Formula; Symmetry; Theory; Remark; Excess enthalpy over a mechanical mixture of P4/nmm BaBrI and P4/nmm SrBrI [meV/atom]
BaSr3Br4I4; I4mm; HSE06; doubtful: it includes the strain energy of another functional's geometry; 3.581